Computed values

| formula | case | theory | remark | result |
|---|---|---|---|---|
| reconstructed β-Si₃N₄(0001) surface, free of adsorbates | one impact of a neutral 35 eV Ar atom, incident along the normal, aimed at a point 0.1 Å from the middle of the widest gap between the top atoms, on a line that passes 0.24 Å from N 1.7 Å below the top and 1.54 Å from Si 1.9 Å below the top, slab at 0 K | r2SCAN molecular dynamics | not checked against measurements; one trajectory, not a mean | kinetic energy of the reflected Ar 4.32 eV; share of its energy that the reflected Ar keeps 12.4 %; exit angle of the reflected Ar (from the normal) 17 degrees; scattering angle of the reflected Ar (from its incident direction) 163 degrees |
| clean Ru(0001) surface | one impact of a neutral 50 eV Ar atom, incident along the normal, on a line that passes 1.49 Å from Ru at the top and 1.54 Å from Ru at the top, slab at 0 K | r2SCAN molecular dynamics | one trajectory, not a mean | kinetic energy of the reflected Ar 4.80 eV; share of its energy that the reflected Ar keeps 9.6 %; exit angle of the reflected Ar (from the normal) 4 degrees; scattering angle of the reflected Ar (from its incident direction) 176 degrees |
| hydroxylated monoclinic HfO2(-111), with 2.3 terminal OH and 2.3 bridging OH per nm², after adding 3.1 HF per nm² | one impact of a neutral 25 eV Ar atom, incident along the normal, aimed at a point 0.1 Å from the highest Hf atom, on a line that passes 0.69 Å from F 0.3 Å above the top and 0.10 Å from Hf 1.6 Å below the top, slab at 0 K | r2SCAN molecular dynamics | not checked against measurements; the total energy wasn't well conserved; one trajectory, not a mean | kinetic energy of the reflected Ar 1.77 eV; share of its energy that the reflected Ar keeps 7.1 %; kinetic energy of the H2O ejected from the front 3.50 eV; rotational and vibrational kinetic energy of the H2O ejected from the front (as it comes clear) 0.28 eV; kinetic energy of the HF ejected from the front 0.43 eV; rotational and vibrational kinetic energy of the HF ejected from the front (as it comes clear) 0.03 eV |
| α-quartz SiO₂(0001) with 9.7 geminal silanols per nm², F-substituted at 6.3 OH sites per nm² | one impact of a neutral 25 eV Ar atom, incident along the normal, on a line that passes 0.42 Å from F at the top and 1.70 Å from H 0.1 Å below the top, slab at 0 K | r2SCAN molecular dynamics | not checked against measurements; the total energy wasn't well conserved; one trajectory, not a mean | kinetic energy of the reflected Ar 0.42 eV; share of its energy that the reflected Ar keeps 1.7 % |
| substrate-free graphene | one impact of a neutral 25 eV Ar atom, incident along the normal, on a line that passes 0.76 Å from C at the top and 0.86 Å from C at the top, slab at 0 K | r2SCAN molecular dynamics | not checked against measurements; one trajectory, not a mean | kinetic energy of the reflected Ar 1.28 eV; share of its energy that the reflected Ar keeps 5.1 %; exit angle of the reflected Ar (from the normal) 11 degrees; scattering angle of the reflected Ar (from its incident direction) 169 degrees |
| initially bare W(110), after adding 14.2 F per nm² | one impact of a neutral 25 eV Ar atom, incident along the normal, aimed at a point 0.1 Å from the highest W atom, on a line that passes 1.27 Å from F 1.6 Å above the top and 1.48 Å from F 1.6 Å above the top, slab at 0 K | r2SCAN molecular dynamics | not checked against measurements; one trajectory, not a mean | kinetic energy of the reflected Ar 2.42 eV; share of its energy that the reflected Ar keeps 9.7 %; kinetic energy of the F ejected from the front (the lower of its 2 distinct values) 1.45 eV; kinetic energy of the F ejected from the front (the higher of its 2 distinct values) 2.79 eV; exit angle of the F ejected from the front (from the normal, the lower of its 2 distinct values) 21 degrees; exit angle of the F ejected from the front (from the normal, the higher of its 2 distinct values) 23 degrees |